Q: What does TASK on r²SCAN geometries give for rutile-phase GeO2 (space group P42/mnm) with 2.08% of the Ge atoms replaced by Nb (7.5×10²⁰ cm⁻³) (periodic dopants in the neutral charge state, lattice vectors of the r2SCAN-relaxed undoped host, spin-orbit effects omitted) (remark: not checked against measurements)?
A: The calculated mean energy of the majority-spin Nb d level in the gap above the valence band edge is 2.74 eV, the calculated bottom of the majority-spin Nb d level in the gap, above the valence band edge is 2.73 eV, the calculated highest energy of the majority-spin Nb d-like gap state above the top of the valence band is 2.74 eV, the occupancy of the majority-spin in-gap Nb d level is 100 % and the PDOS weight on Nb of the majority-spin Nb-d in-gap state is 80 %.